DFT results

PW91 predicts that In2Ga (space group Fmmm) has a density of states within about 0.2 eV of the Fermi level of 0.379 states/eV per atom and a mean Fermi velocity of 12.32 10⁵ m/s.
DFT (r2SCAN) predicts that InGa2Al3As2P4 (space group Cm) has an electron effective mass of 0.22 electron masses.